First-principles data

Formula  System  Method  Remark  Result
a single P adatom on Rh(110)  -  RPBE  not checked against measurements  adsorption energy from the free atom (negative if bound) -5.480 eV
the aqueous equilibrium [Cu(H2O)6]²⁺ + C5H8NO2⁻ ⇌ [Cu(C5H8NO2)(H2O)4]⁺ + 2 H2O  ligand, in any protonation state: L-prolinate  r²SCAN-D4/SMD//B3LYP-D4 with no outer waters  the same calculation in ωB97M-V/SMD missed its lab check; the method's mean absolute error on like measurements is 10.1 log units  log10 of the binding constant at 25 °C 20.7
In-Ga-Zn oxide (amorphous, 3:1:1 metal atomic ratio)  O atom (neighbours Ga at 1.85 Å (which has 4 O), Ga at 1.87 Å (4 O), In at 2.12 Å (5 O); 2.42 Å from the defect) at an O vacancy (charge +2; the missing O was bonded to 2 In and 1 Ga; nearest metals Ga at 2.1 Å, In at 2.2 Å, In at 2.3 Å, In at 3.2 Å and Zn at 3.3 Å)  HSE06 on r²SCAN geometries  such values missed their lab check; a learned potential made the glass; includes a lasting rearrangement of the glass  quadrupole coupling C_Q of ¹⁷O 5.26 MHz; field-gradient asymmetry η 0.07
nickel at the coincidence-lattice interface between Mo(110) and the N-terminated (000-1) face of wurtzite-structure AlN  solute coverage 1 atom per 0.84 nm², 6:5 coincidence cell, 19.5° rotation, AlN strained 1.4% and -0.6%  DFT (PBEsol)  not checked against measurements; an idealized interface, with no sites tried inside the AlN  segregation energy from a substitutional site in bulk Mo (negative if bound) (most stable site) -0.93 eV